Calculated properties

r2SCAN with HSE06's shift gives amorphous Si71Al29 oxynitride with 51% N (remark: a learned potential made the glass) a calculated Tauc optical gap of 5.21 eV and a refractive index n at λ = 633 nm of 1.793. r2SCAN with HSE06's shift gives amorphous Ge47Sb14Te31Se8 (remark: a learned potential made the glass; this method failed a lab check: Tauc gap, between like materials) a calculated Tauc optical gap of 0.315 eV. r2SCAN with HSE06's shift predicts that glassy Nb0.66Ta0.34O2.5 (remark: a learned potential made the glass) has a calculated Tauc optical gap of 4.21 eV. r2SCAN with HSE06's shift gives glassy Nb0.5Te0.5O2.25 (remark: a learned potential made the glass) a calculated Tauc optical gap of 3.79 eV and a refractive index n at λ = 633 nm of 2.170. r2SCAN with HSE06's shift gives glassy Si0.57Al0.3Ca0.13O1.72 (remark: a learned potential made the glass) a calculated Tauc optical gap of 6.68 eV and a refractive index n at λ = 633 nm of 1.561. r2SCAN with HSE06's shift predicts that glassy In0.6W0.2Ga0.11Al0.09O1.8 (remark: a learned potential made the glass) has a calculated Tauc optical gap of 3.60 eV and a refractive index n at λ = 633 nm of 2.028. r2SCAN with HSE06's shift gives glassy Zr0.69Mg0.31O1.69 (remark: a learned potential made the glass) a calculated Tauc optical gap of 5.21 eV and a refractive index n at λ = 633 nm of 2.084. r2SCAN with HSE06's shift predicts that glassy Si0.47Te0.27Se0.26 (remark: a learned potential made the glass; this method failed a lab check: Tauc gap, between like materials) has a calculated Tauc optical gap of 1.55 eV. r2SCAN with HSE06's shift predicts that amorphous Al42Si38Hf20 oxynitride with 35% N (remark: a learned potential made the glass) has a calculated Tauc optical gap of 4.74 eV and a refractive index n at λ = 633 nm of 1.885. r2SCAN with HSE06's shift gives glassy Ge0.47Se0.21S0.32 (remark: a learned potential made the glass; this method failed a lab check: Tauc gap, between like materials) a calculated Tauc optical gap of 1.21 eV. r2SCAN with HSE06's shift gives glassy Hf0.74Al0.26O1.87 (remark: a learned potential made the glass) a calculated Tauc optical gap of 5.50 eV and a refractive index n at λ = 633 nm of 2.014. r2SCAN with HSE06's shift gives amorphous Si80B15Ge5 oxide (remark: a learned potential made the glass) a calculated Tauc optical gap of 6.79 eV and a refractive index n at λ = 633 nm of 1.476. r2SCAN with HSE06's shift predicts that amorphous Si89Y11 oxynitride with 87% N (remark: a learned potential made the glass) has a calculated Tauc optical gap of 4.31 eV and a refractive index n at λ = 633 nm of 2.020. r2SCAN with HSE06's shift gives glassy SiAlOxNy (Si:Al = 67:33, O:N = 63:37) (remark: a learned potential made the glass) a calculated Tauc optical gap of 5.38 eV and a refractive index n at λ = 633 nm of 1.753. r2SCAN with HSE06's shift gives glassy HfAlLaSiOxNy (Hf:Al:La:Si = 46:44:5:5, O:N = 95:5) (remark: a learned potential made the glass) a calculated Tauc optical gap of 5.35 eV and a refractive index n at λ = 633 nm of 1.939. r2SCAN with HSE06's shift gives glassy Si0.82Mg0.18O1.82 (remark: a learned potential made the glass) a calculated Tauc optical gap of 6.74 eV and a refractive index n at λ = 633 nm of 1.504.